Computed values

Task: estimate the HSE06 result for an O vacancy near the interface of SiO2 on Si3N4 (model 2) (a-SiO2 side, 5.4 Å from interface 1, site with 2 Si nearest neighbors) (remark: one site in one model; shallow levels aren't counted; its rebonding leaves an atom further out short of a bond).
Answer: stable charge state q at EF = EV (amorphous Si3N4) 2 e and thermodynamically stable charge state for EF at the a-Si3N4 CBM 0.00 e